Computed values

crystal	space group	system	method	calculated E$_{g}$ [eV]
Mg$_{2}$HgZn$_{2}$Se$_{5}$	R3m, rhombohedral	(11-20) surface, thickness t = 6.2 Å	HSE03	2.44
Ba$_{3}$SrSe$_{3}$Te	Immm, orthorhombic	-	HSE06	2.70